First-principles data

Calculations on tetragonal BeZn3Se4 (space group No. 121) with r2SCAN+rVV10 yield an elastic shear modulus of 35 GPa and a modulus of elasticity of 90 GPa.
Calculations on PdInSb (space group P42/mmc) with r2SCAN+rVV10 yield an elastic shear modulus of 24 GPa and a modulus of elasticity of 66 GPa.
Calculations on orthorhombic Ni5Mn2Ge (space group No. 55) with r2SCAN meta-GGA yield an elastic shear modulus of 80 GPa and a modulus of elasticity of 208 GPa.
Calculations on tetragonal Cu3Ti (space group No. 129) with r2SCAN meta-GGA yield an elastic shear modulus of 51 GPa and a modulus of elasticity of 138 GPa.
Calculations on monoclinic PtSc2Ge (space group No. 11) with r2SCAN meta-GGA yield an elastic shear modulus of 57 GPa and a modulus of elasticity of 145 GPa.
With r2SCAN meta-GGA, we obtain for perovskite CaZrS3 (space group Pnma) an elastic shear modulus of 41 GPa and a modulus of elasticity of 104 GPa.
With r2SCAN+U, we obtain for NaV2O4 (space group Pmmn) an elastic shear modulus of 43 GPa and a modulus of elasticity of 110 GPa.
With r2SCAN+rVV10, we obtain for tetragonal AuY5Te4 (space group No. 87) an elastic shear modulus of 35 GPa and a modulus of elasticity of 89 GPa.
Calculations on monoclinic Sc3AsTe2 (space group No. 12) with DFT (PBEsol) yield an elastic shear modulus of 44 GPa and a modulus of elasticity of 111 GPa.
Calculations on ludwigite-type Ni2GaO5B with r2SCAN+U yield an elastic shear modulus of 87 GPa and a modulus of elasticity of 227 GPa.
With r2SCAN+rVV10, we obtain for orthorhombic ScK5O4 (space group No. 59) an elastic shear modulus of 9 GPa and a modulus of elasticity of 25 GPa.
With r2SCAN meta-GGA, we obtain for RhB (space group P63/mmc) an elastic shear modulus of 114 GPa and a modulus of elasticity of 304 GPa.
Calculations on TlSb (space group P63mc) with r2SCAN+rVV10 yield an elastic shear modulus of 17 GPa and a modulus of elasticity of 44 GPa.
With r2SCAN meta-GGA, we obtain for hexagonal Ti4GeN3 (space group No. 194) an elastic shear modulus of 140 GPa and a modulus of elasticity of 347 GPa.
With r2SCAN meta-GGA, we obtain for cubic InGd3O6 (space group No. 206) an elastic shear modulus of 54 GPa and a modulus of elasticity of 144 GPa.
With r2SCAN meta-GGA, we obtain for orthorhombic Y4S3 (space group No. 65) an elastic shear modulus of 47 GPa and a modulus of elasticity of 120 GPa.